crystal; symmetry; case; theory; result
Hf3Ta3Si4; No. 38; under uniaxial strain of -1% in the [100] direction; r²SCAN; "maximum distance from Ta to its first-shell neighbors 2.715 angstrom; strain averaged over the two transverse directions 0.275 %"
BaTa2Se2S4; No. 8; pressure: 0.5 GPa; HSE06; "maximum distance from Ta to its first-shell neighbors 2.829 angstrom; (V − V_0)/V_0 -1.148 %"
monoclinic TaTe2; No. 12; pressure: 1.5 GPa; r²SCAN+D3(BJ); "maximum distance from Ta to its first-shell neighbors 2.893 angstrom; (V − V_0)/V_0 -3.465 %"
Ta2Nb2CN3; Cm; -2% uniaxial strain along [100]; r²SCAN; "maximum distance from Ta to its first-shell neighbors 2.235 angstrom; strain averaged over the two transverse directions 0.509 %"
Ta3Co5; No. 65; pressure: 16 GPa; r²SCAN; "maximum distance from Ta to its first-shell neighbors 2.904 angstrom; (V − V_0)/V_0 -5.536 %"
Li3TaO4; No. 31; pressure: 2.5 GPa; HSE06; "maximum distance from Ta to its first-shell neighbors 2.020 angstrom; (V − V_0)/V_0 -9.295 %"
TaNbN; No. 8; (001)-plane biaxial strain: -0.75%; r²SCAN; "maximum distance from Ta to its first-shell neighbors 2.154 angstrom; (001) out-of-plane strain 0.696 %"
TaV2Si6; No. 21; -; r²SCAN; maximum distance from Ta to its first-shell neighbors 2.705 angstrom
ordered TiTaSe3.5Te0.5; No. 6; (001)-plane biaxial strain: -3%; r²SCAN+D3(BJ); "maximum distance from Ta to its first-shell neighbors 2.589 angstrom; (001) out-of-plane strain 1.723 %"
In6TaVO8; No. 25; (001)-plane biaxial strain: +0.8%; HSE06; "maximum distance from Ta to its first-shell neighbors 1.873 angstrom; (001) out-of-plane strain -1.119 %"
TaCu6Al5; Cmmm; +0.8% biaxial strain in the (001) plane; r²SCAN; "maximum distance from Ta to its first-shell neighbors 3.108 angstrom; (001) out-of-plane strain -1.256 %"
TaTi3C2Ge2; No. 25; under uniaxial strain of +0.8% in the [001] direction; r²SCAN; "maximum distance from Ta to its first-shell neighbors 2.231 angstrom; strain averaged over the two transverse directions -0.156 %"